Simulation summary

DFT (LDA) run on cobalt nickel silicide (Co3NiSi8) (Pmmm, orthorhombic), Ga_Si center (next to 4 Co), 1 out of 16 (remark: doubtful: it includes the strain energy of another functional's geometry) finished: substitution energy = 0.70 eV
DFT-PBEsol run on Si9C (R3m, rhombohedral), B_C center, 1 out of 4 finished: substitution energy = -1.02 eV
PBEsol+D3 run on zinc metagermanate ilmenite, In_Ge center, 1 out of 8 (remark: doubtful: it includes the strain energy of another functional's geometry) finished: substitution energy = 2.60 eV
DFT (LDA) run on titanium trisulphide (P21/m, monoclinic), P_S center (site 2 of 3), 1 out of 24 (remark: doubtful: it includes the strain energy of another functional's geometry) finished: substitution energy = 2.12 eV
DFT-PBEsol run on indium yttrium aluminum nitride (In2YAlN4) (Pm, monoclinic), Pb_Y center, 1 out of 4 finished: substitution energy = 4.91 eV
PET-OMat-S (machine-learned potential) run on lithium iron phosphide (LiFeP) (P4/nmm, tetragonal), As_P center, 1 out of 8 finished: substitution energy = 0.77 eV
DFT-PBE run on WMoS3Te (P3m1), Bi substituting for Te, 1 in 4 (remark: doubtful: it includes the strain energy of another functional's geometry) finished: substitution energy = 1.20 eV
revPBE run on Y-Sc-Cu compound Y3ScCu4 (Im-3m, cubic), Sr_Sc center, 1 out of 4 (remark: doubtful: it includes the strain energy of another functional's geometry) finished: substitution energy = 0.51 eV
DFT-r2SCAN run on iron triantimonide skutterudite, Bi_Sb center, 1 out of 24 (remark: doubtful: it includes the strain energy of another functional's geometry) finished: substitution energy = 0.40 eV
DFT (LDA) run on HfZrS3Se (P3m1), Br substituting for S (site 1 of 3), 1 in 12 (remark: doubtful: it includes the strain energy of another functional's geometry) finished: substitution energy = 0.03 eV
MACE-MPA-0 (machine-learned potential) run on strontium zinc nitride (Sr2ZnN2) (I4/mmm, tetragonal), Bi_Sr center, 1 out of 10 finished: substitution energy = 2.48 eV
DFT-PBE run on Ge3Si3N8 (Pm), Bi substituting for Si (site 1 of 3), 1 in 6 (remark: doubtful: it includes the strain energy of another functional's geometry) finished: substitution energy = 6.87 eV
optB88-vdW run on titanium(IV) carbide (P63/mmc, hexagonal), B_C center, 1 out of 16 (remark: doubtful: it includes the strain energy of another functional's geometry) finished: substitution energy = 1.70 eV
MACE-MPA-0 (machine-learned potential) run on Cs2ClBr (P4/mmm), S substituting for Br, under +1.2% of biaxial strain in the (001) plane, 1 in 8 finished: substitution energy = 2.85 eV
DFT-PBEsol run on ordered Ge0.875Si0.125 (R3, rhombohedral), In_Si center, 1 out of 4 finished: substitution energy = -0.07 eV
DFT-PBEsol run on SnSi3 (R3m), Sb substituting for Sn, 1 in 7 finished: substitution energy = 0.42 eV
MACE-MPA-0 (machine-learned potential) run on ordered Ga0.5Al0.5P (P3m1, trigonal), C_P center (next to 3 Al and 1 Ga), 1 out of 18 finished: substitution energy = 1.72 eV
DFT-PBEsol run on Ni-Al compound Ni3Al2 (P4/mmm, tetragonal), Cu_Ni center (next to 4 Al and 10 Ni), 1 out of 24 finished: substitution energy = 0.33 eV
DFT-r2SCAN run on ordered Sn0.125Si0.875 (P-43m, cubic), Bi_Si center (next to 3 Si and 1 Sn), 1 out of 28 (remark: doubtful: it includes the strain energy of another functional's geometry) finished: substitution energy = 1.44 eV
DFT-r2SCAN run on cubic strontium titanium trioxide (Pm-3m, cubic), Bi_Sr center, 1 out of 8 finished: substitution energy = 6.34 eV
MACE-MPA-0+D3(BJ) (machine-learned potential) run on TiO2-II (Pbcn), Bi substituting for Ti, 1 in 8 finished: substitution energy = 6.28 eV
DFT-r2SCAN run on ordered Ge0.4Si0.6 (C2/m, monoclinic), Ga_Ge center (next to 1 Ge and 3 Si), 1 out of 12 (remark: doubtful) finished: substitution energy = 0.37 eV
DFT-PBE run on SiGe (R3m), Ga substituting for Si (next to 1 Ge and 3 Si), under +0.5% of biaxial strain in the (0001) plane ({111} on the underlying cubic axes), 1 in 16 (remark: doubtful: it includes the strain energy of another functional's geometry) finished: substitution energy = 0.37 eV
DFT-PBE run on ordered AgBr0.75Cl0.25 (Pm-3m, cubic), Zn_Ag center (next to 6 Br), 1 out of 16 finished: substitution energy = 0.29 eV